DFT results

ML MoS2 on a RuO2(110) electrode was studied in r2SCAN+rVV10, where its unrelaxed work of separation equals 0.440 J/m², its spacing equals 2.34 Å, its work function of the contact equals 5.51 eV and its change of vacuum level on adding the sheet equals -0.124 eV.
a tetragonal Zn3P2(100)/hexagonal Si3N4(10-10) junction was studied in r2SCAN+rVV10, where its work of separation equals 1.75 J/m², its shortest distance across equals 1.95 Å and its interface dipole equals -1.04 eV.
Within HSE06 with r2SCAN's spin-orbit shift, WSe2 on PtSe2 is found to have a calculated lower sheet's gap of 1.74 eV and a calculated upper sheet's gap of 1.72 eV.
Within r2SCAN+rVV10, a fcc Pt(111)/rhombohedral Ga2O3(01-12) junction, coincidence cell 2 (remark: this method failed a lab check: work of separation) is found to have a work of separation of 1.81 J/m².